Simulation summary

formula & symmetry & system & method & E_vac − E_CBM [eV] & experimental value \\
\hline
Ta2O5 (tantalum oxide) & Cmmm & (010) facet, 19.5 Å slab & PBEsol & 4.7 & Ta2O5 (phase not stated): electron affinity 3.3 eV \\
Cl2 Hf1 N2 Zr1 & - & sheet & PBEsol & 4.5 & - \\